clean h-La₂O₃(0001) surface, Si atom (in ClH2Si; bonded to 2 H and Cl, and to O of the surface) of reacted SiH2Cl2 (split into ClH2Si (on La and O) and Cl (on La)), surface coverage 0.83 nm⁻² / r²SCAN ΔSCF on r²SCAN+rVV10 geometries (remark: not checked against measurements; other products may be lower) / initial-state part of the Si 2p3/2 shift (relative to Si bonded to 2 H and 2 Cl in gaseous SiH2Cl2) -1.21 eV